ωB97M-V//r2SCAN+rVV10 predicts that HfCl4 adsorbed on a full inhibitor layer of pinacolborane (bound by HBpin + H* → BC6H12O2* + H2; 3.3 per nm²), less one molecule per cell, on a-HfO2 slab with 6.7 surface OH per nm² (surface cell area 1.19 nm²) (remark: not checked against measurements; it binds more strongly between the inhibitors; one patch of a glass that a learned potential made) has a molecular adsorption energy (negative if bound) of -0.66 eV.